DFT results

* ZnBaO2 [P3121, #152], -1% [0001] uniaxial strain: r2SCANh computed Eg 3.7 eV
* NiAg5In4 [C2/m], +1.2% biaxial strain in the (001) plane: HSEsol computed Eg 0.0 eV
* V3WSi2C6 [P3m1]: HSE06 computed Eg 0.0 eV
* W2VSe4Te2 [P3m1], -3% biaxial strain in the (0001) plane: HSE06+D3(BJ) computed Eg 0.0 eV
* ordered BeSn0.5Si0.5P0.5As1.5 [P1, #1]: N12 computed Eg 0.8 eV
* PtNiCo2W2Ti2 [Cmmm, #65]: r²SCAN computed Eg 0.0 eV
* ZrCo2Si2 [I4/mmm, #139]: r2SCAN+rVV10 computed Eg 0.0 eV
* Al5N2As2Sb [Cm]: GGA-PBEsol computed Eg 0.0 eV
* Hf2ZrVO8 [P-42m]: HSE06 computed Eg 2.6 eV
* C2H8N6NiS2 [P21/c, #14], under 2 GPa pressure: rVV10 computed Eg 1.4 eV
* Si2CO6 [C2, #5], +1.5% biaxial (001) strain at constant perpendicular cell length: HSE06 computed Eg 8.0 eV
* GaAl5N5Sb [P3m1]: BEEF-vdW computed Eg 0.0 eV
* C6H4Br2S [P21/c], at 1.5 GPa: HSE06+D3 computed Eg 3.5 eV
* BaNbAs2 [R-3m]: HISS computed Eg 0.0 eV
* CuCo5Nb6 [Immm, #71]: BEEF-vdW computed Eg 0.0 eV
* Cd3N2 [C2/m], on the lattice of Ca3N2: HSE06 computed Eg 0.0 eV
* PbSn3O8 [Pm, #6], (001) biaxial strain, ε = -1%: HSE06 computed Eg 1.9 eV
* CuBa2Cl6 [I4/mmm, #139]: rVV10 computed Eg 0.0 eV
* InSbSe4 [P1]: HISS computed Eg 0.0 eV
* SiC [P3m1, #156]: HSE06 computed Eg 2.7 eV [measured: SiC (4H, P63mc): band gap 3.27 eV]
* In2PtGeO6 [R3, #146], +3.6% strain along the [0001] axis, no transverse cell relaxation: HSE06 computed Eg 0.0 eV
* AuAg3La4 [P4/mmm, #123]: HSE06 computed Eg 0.0 eV
* In3Lu2Ce [P4/mmm, #123]: PBEsol+U+SOC computed Eg 0.0 eV
* In2NaAgTe4 [I-42m, #121], lattice fixed to that of AgCuIn2Te4: HSE06 computed Eg 1.2 eV